Calculated properties

| compound | space group | functional | formation energy from the elements [eV/atom] | experimental value |
|---|---|---|---|---|
| CsTlRhF6 | P312 | DFT-r2SCAN | -2.15 | - |
| CrTi₃Sb₂(PO₄)₆ | P1, triclinic | r²SCAN+U | -2.49 | - |
| Li₅Ni₃Mn₂O₁₀ | P-1, triclinic | r²SCAN+U | -1.85 | - |
| SrAuZn₂Sn | Imm2, orthorhombic | DFT-r2SCAN | -0.47 | - |
| silver diphosphide | C2/m, monoclinic | DFT-r2SCAN | 0.03 | AgP2 (P21/c): formation enthalpy = -10.7 kcal/mol (298 K) |
| MgHfZnGa | Pmmm, orthorhombic | DFT-r2SCAN | -0.31 | - |
| C₁₃H₈AuN₃S₂ | C2, monoclinic | r²SCAN+rVV10 | 0.12 | - |
| Rb₂CuInCl₆ | Fm-3m, cubic | r²SCAN+rVV10 | -1.67 | - |
| TaNb2Au | Cmmm | DFT-r2SCAN | -0.12 | - |
| Ba2TiPoO6 | Fm-3m | DFT-r2SCAN | -2.66 | - |
| CsNa₂CuS₂ | I4/mmm, tetragonal | r²SCAN+rVV10 | -1.07 | - |
| UHSe₂ | R3m, rhombohedral | r²SCAN+rVV10 | -1.05 | - |
| Na₂NpSbSe₄ | P2/m, monoclinic | r²SCAN+rVV10 | -1.22 | - |
| Rb2Zn3AcF12 | R-3m | DFT-r2SCAN | -2.99 | - |
| Ti₁₀Sn₃Sb₃ | P-62m, hexagonal | DFT-r2SCAN | -0.47 | - |
| C6H10EuN3O11P2 | C2/c | r²SCAN+rVV10 | -1.00 | - |
| Y₃Au₄In₇ | C2/m, monoclinic | DFT-r2SCAN | -0.60 | - |
| Fe₂CuGa | I4/mmm, tetragonal | DFT-r2SCAN | -0.07 | - |
| ordered Y₂PSe₀.₇₅S₀.₂₅ | R-3m, rhombohedral | DFT-r2SCAN | -2.07 | - |
| RhPt3Si4 | Pm | DFT-r2SCAN | -0.77 | - |
| MgPt7Sb2P2 | I4/mmm | DFT-r2SCAN | -0.61 | - |
| Ca₃ZrTa₃N₈ | R-3m, rhombohedral | DFT-r2SCAN | -1.45 | - |
| PdAg4Zn15 | P4/mmm | DFT-r2SCAN | -0.07 | - |
| GdPtAs | P63/mmc | DFT-r2SCAN | -1.36 | - |